According to HSE06, the beryllium nickel aluminum oxide Be₄Ni₃Al₅O₁₆ (space group C2/m, no. 12) has a total magnetic moment per atom of 0.04 μB per atom. According to r2SCAN, Ca₆La₂NiMn₃Ge₄O₂₄ (space group R3̄, no. 148) has a total magnetic moment per atom of 0.28 μB per atom. According to r2SCAN+rVV10, MgWMo2Se6 (space group C2/c) has a total magnetic moment per atom of 0.00 μB per atom. At the r2SCAN+rVV10 level, Cu3SF (space group I-4) shows a total magnetic moment per atom of 0.00 μB per atom. According to r2SCAN+U, Cu3Si2O7 (space group P-3m1) has a total magnetic moment per atom of 0.00 μB per atom. According to r2SCAN, MnHf2TaN5 (space group P-1) has a total magnetic moment per atom of 0.00 μB per atom. At the r2SCAN level, SrCo2NbN3 (space group P4/nmm) (remark: the magnetic order is undecided) shows a total magnetic moment per atom of 0.36 μB per atom. At the r2SCAN level, the hafnium molybdenum oxide HfMo₂O₆ (space group P4₂/mnm, no. 136) shows a total magnetic moment per atom of 0.44 μB per atom. At the r2SCAN level, the iridium boride Ir₄B (space group Pm, no. 6) shows a total magnetic moment per atom of 0.00 μB per atom. At the r2SCAN level, Ba2Bi2OSe4 (space group P21/m) shows a total magnetic moment per atom of 0.00 μB per atom. At the r2SCAN+U level, Cu3FeO3 (space group Amm2) shows a total magnetic moment per atom of 0.00 μB per atom. At the r2SCAN+rVV10 level, the magnesium palladium phosphide MgPd₅P₄ (space group P2₁/c, no. 14) shows a total magnetic moment per atom of 0.00 μB per atom. According to r2SCAN, the Sm-Fe-Al compound SmFe₄Al₈ (space group P1, no. 1) (remark: 4f moments left out; the magnetic order is undecided) has a total magnetic moment per atom of 0.00 μB per atom. According to HSE06, HfTa₃WB₅O₂₀ (space group I4₁md, no. 109) has a total magnetic moment per atom of 0.00 μB per atom. According to r2SCAN+rVV10, Li₃Mg₆Sb₃N₂ (space group P3̄m1, no. 164) has a total magnetic moment per atom of 0.00 μB per atom. At the r2SCAN level, the yttrium zinc gallium oxide YZnGaO₄ (space group P1̄, no. 2) shows a total magnetic moment per atom of 0.00 μB per atom.